DFT results

| Formula | Case | Functional | Remark | Work function [eV] |
|---|---|---|---|---|
| WMo2ReS8 | sheet, +2% uniaxial strain along a shortest lattice vector, other dimensions held | DFT (LDA) | - | 4.45 |
| ordered GeS1.5Te0.5 | isolated sheet | DFT-PBEsol | doubtful | 5.23 |